First-principles data

2H-WSe₂:Cl (P63/mmc, 6.25% Se-site substitution, [Cl] = 2.0×10²¹ cm⁻³) (non-SOC calculation, bulk layered phase, ordered array of charge-neutral dopants, undoped lattice constants from r2SCAN+rVV10) was studied in TASK on r²SCAN+rVV10 geometries (remark: not checked against measurements), where its dopant-induced VB edge shift (host-core reference) equals -0.075 eV, its spectral weight PKm(k) of the valence band edge state equals 96 %, its proportion of the VBM wavefunction residing on Cl equals 0.5 %, its Ev(minority spin) − Ev(majority spin) equals 0.047 eV, its conduction-band shift ΔEc relative to the undoped crystal, aligned at the host cores equals -0.112 eV and its fraction of spectral weight preserved at the conduction band edge equals 75 %.
An ordered monolayer of the alcohol C4H10O (R-OH → RO* + ½ H2, R = butyl) on bare Mo(110) was studied in optB88-vdW on rev-vdW-DF2 geometries (remark: not checked against measurements; a small difference, which magnifies errors), where its ΔE per added molecule (3.58 → 4.09 molecules/nm², ΔE < 0 favorable) equals -1.7 eV and its ΔE per added molecule (4.09 → 4.77 molecules/nm², ΔE < 0 favorable) equals -1.6 eV.
Within DFT (r2SCAN), an O atom (bonded to 2 In and 2 Zn; 3.87 Å from the defect) at interstitial H (charge -1; as H on metal; nearest metals In at 1.9 Å, In at 2.5 Å, In at 2.5 Å, Zn at 2.5 Å and Ga at 2.7 Å) in amorphous In-Ga-Zn oxide (In:Ga:Zn = 2:1:3) (remark: such values missed their lab check; a learned potential made the glass; usually not the lowest form at this charge) is found to have a ¹⁷O quadrupole coupling C_Q (eQV_zz/h) of -3.04 MHz and an EFG tensor asymmetry of 0.87.
An O atom (bonded to 3 Ga; 2.82 Å from the defect) at an O vacancy holding one H (charge +1; as H on metal; the missing O was bonded to 3 Ga; nearest metals Ga at 1.9 Å, Ga at 2.2 Å, Ga at 2.2 Å, Ga at 3.2 Å and Ga at 3.4 Å) in amorphous form of Ga₂O₃ was studied in LAK on r²SCAN geometries (remark: such values missed their lab check; a learned potential made the glass), where its ¹⁷O quadrupole coupling C_Q (eQV_zz/h) equals 5.26 MHz.
Within rev-vdW-DF2, the TS geometry for migration of atomic sulfur into Rh(100) (1.7 S atoms/nm² coverage, between the energetically preferred surface site and the preferred site 2.15 to 4.3 Å below the surface) (remark: the saddle leads to a state with a displaced host atom) is found to have a lower of the two S vibrational frequencies perpendicular to the path (host atoms fixed) of 253 1/cm and a larger of the two sulfur normal-mode frequencies transverse to the reaction path with the host immobilized of 304 1/cm.
The reaction Mg-O + NH3 → Mg-NH2 + H-O of one molecule with one Mg-O bond in amorphous CaMgSi2O6 (at one 1.99 Å bond picked as typical, with the attacked Mg bonded to 5 O, and the leaving O to 1 Si, 1 Mg and 1 Ca at angles of 101° and 114° to the bond, in the product) was studied in r²SCAN+rVV10 (remark: a learned potential made the glass; other bonds change too; the product is barely a minimum), where its Mg···O separation of the attacked centre and the leaving atom equals 2.89 Å, its Mg–N_mol distance at the attacked Mg equals 2.06 Å, its distance of the transferred hydrogen atom from the molecule's nitrogen atom equals 1.79 Å and its distance d(O–H) between the leaving and transferred atoms equals 1.01 Å.
An O atom (neighbours Ga at 1.85 Å (which has 4 O), Zn at 1.93 Å (4 O), Zn at 2.03 Å (4 O)) in amorphous In-Ga-Zn-O (In:Ga:Zn = 1:3:6) (pristine, quenched model 8, 1 eV broadening, energies calibrated against the measured ZnO peak) was studied in r²SCAN with half a core hole (remark: such values missed their lab check; a learned potential made the glass), where its O K-edge XANES onset energy at σ = 0.25 Mb equals 531.95 eV, its center of mass of the O K-edge XAS spectrum between 528 and 548 eV equals 538.77 eV, its position of the 1st of 3 absorption peaks at the O K edge equals 534.2 eV, its position of the 2nd of 3 oxygen K-edge absorption peaks equals 536.5 eV and its O K-edge photoabsorption peak location (no. 3 of 3) equals 546.8 eV.
cation-codoped polar orthorhombic Hf₀.₅Zr₀.₅O₂ containing La (3.12% of cation sites) and P (3.12% of cation sites) (σ = 0, Hf₁₅Zr₁₅LaPO₆₄ SQS (one configuration), monodomain, direction 1 = longest axis, direction 3 = +P defined from the fluorite structure) was studied in DFT (LDA) (remark: not checked against measurements), where its stiffness tensor element c11 equals 361 GPa, its stiffness tensor element c22 equals 363 GPa, its stiffness tensor element c33 equals 359 GPa, its stiffness tensor element c23 equals 140 GPa, its stiffness tensor element c13 equals 129 GPa and its stiffness tensor element c12 equals 149 GPa.